H-decorated regular Ge-Ge bond near the Ge(001)/nitrided GeO2 interface, depth in Ge = 1.1 Å, relative to interface 2 by HSE (remark: one site in one model; its rebonding leaves an atom further out short of a bond; the passivant doesn't stay bonded at the defect; not checked against measurements) -> binding energy with respect to atomic H (positive = exothermic binding), q = +1 → +1 3.77 eV
N dangling bond (backed by two Si) with added H near the interface of Si3N4 on the polar faces of Al0.25Ga0.75N, 5.3 Å into the a-Si3N4 layer from interface 1 with the (0001) metal face of Al0.25Ga0.75N by HSE (remark: one site in one model; a lower structure may be missing; not checked against measurements) -> binding energy relative to an isolated H atom with the Fermi level at midgap of Al0.25Ga0.75N (positive = bound) 4.32 eV, H binding energy Eb (free-atom reference, positive if bound, EF at the Al0.25Ga0.75N CBM) 2.81 eV
N dangling bond (backed by two Si) with added H near the interface of Si3N4 on the polar faces of GaN, interface 2 between GaN (N face, (000-1)) and amorphous Si3N4, 4.6 Å into the Si3N4 by HSE (remark: one site in one model; the defect moves or rebonds away from this site; a lower structure may be missing; a form with H as a separate proton is probably lower; not checked against measurements) -> binding energy (BE) relative to gas-phase atomic H (EF − E_VBM = 0 in GaN, positive means bound) 3.93 eV
O on N's site with added H near the interface of Al2O3 on GaN(0001), 4.1 Å inside GaN from interface 1, Al2O3/GaN on the (0001) Ga face by HSE (remark: one site in one model; not checked against measurements) -> binding energy with respect to atomic H (positive = exothermic binding), q = +1 → +1 -0.47 eV
oxygen-vacancy–hydrogen complex near the interface of an amorphous Hf0.5Zr0.5O2 film on amorphous SiO2, within non-crystalline Hf0.5Zr0.5O2, 0.3 Å from interface no. 1 by HSE (remark: one site in one model; a lower structure may be missing; the passivant doesn't stay bonded at the defect; includes a wider rearrangement of the stack; not checked against measurements) -> binding energy with respect to atomic H (positive = exothermic binding), q = +2 → +2 0.22 eV, H binding energy with EF at the valence band edge of a-Hf0.5Zr0.5O2 (free-atom reference, positive = bound) 5.11 eV
Ga-site W with added H close to the a-Al2O3/a-InGaZnO4 interface, within non-crystalline InGaZnO4, 2.6 Å from interface no. 2 by r²SCAN (remark: one site in one model; includes a wider rearrangement of the stack; an unsure charge correction; its depth differs with its charge; not checked against measurements) -> H binding energy with EF at the valence band edge of a-InGaZnO4 (free-atom reference, positive = bound) 4.83 eV, detachment energy of hydrogen as a free atom when the Fermi level lies at midgap of amorphous InGaZnO4 4.08 eV, E_bind of H (isolated-atom reference, positive = stable against loss of the atom), EF at the amorphous InGaZnO4 CBM 3.32 eV
O dangling bond (backed by one Al and one H) with added H near the interface of amorphous Al2O3 on monolayer WSe2, within non-crystalline Al2O3, 1.9 Å from interface no. 2 by HISS (remark: one site in one model; includes a wider rearrangement of the stack; a lower structure may be missing; not checked against measurements) -> binding energy (positive if bound) relative to a free H atom, Fermi level at the VBM of monolayer WSe2 3.90 eV, ΔEb (positive if bound) vs. a free H atom, EF = (E_VBM + E_CBM)/2 of monolayer WSe2 2.99 eV, H binding energy vs. the free atom, positive when bound, EF at the 1L-WSe2 CBM 2.08 eV
Si₂N dangling-bond center near the Si(001)–Si3N4 interface after H addition, within non-crystalline Si3N4, 3.3 Å from interface no. 2 by r²SCAN (remark: one site in one model; a lower structure may be missing; not checked against measurements) -> hydrogen binding energy referenced to the free atom for a Fermi level at the silicon valence band edge (positive when bound) 4.22 eV, Eb vs. free H atom (EF at Si midgap, positive if bound) 3.84 eV, Eb vs. free H atom (EF = EC of Si, positive if bound) 3.46 eV
substitutional B on the C site with added H near the SiO2/4H-SiC{0001} interface, 6.4 Å into the 4H-SiC from its (0001) silicon-face interface with SiO2 (interface 1) by HSE (remark: one site in one model; the passivant doesn't stay bonded at the defect; not checked against measurements) -> H binding energy relative to the gas-phase atom (positive when bound, electron chemical potential at the 4H-SiC CBM) 0.85 eV
N on Si's site with added H near the SiO2/Si(001) interface, model 3, within non-crystalline SiO2, 0.8 Å from interface no. 1 by HISS (remark: one site in one model; includes a wider rearrangement of the stack; its rebonding leaves an atom further out short of a bond; the passivant doesn't stay bonded at the defect; its depth differs with its charge; not checked against measurements) -> binding energy with respect to atomic H (positive = exothermic binding), q = +1 → +1 1.07 eV
Ga vacancy with added H near the interface of amorphous SiO2 on amorphous InGaZnO4 (model 2), within non-crystalline InGaZnO4, 2.4 Å from interface no. 1 by r²SCAN (remark: one site in one model; the defect moves or rebonds away from this site; includes a wider rearrangement of the stack; the carrier is trapped on other atoms nearby; its depth differs with its charge; not checked against measurements) -> binding energy with respect to atomic H (positive = exothermic binding), q = -2 → -2 4.55 eV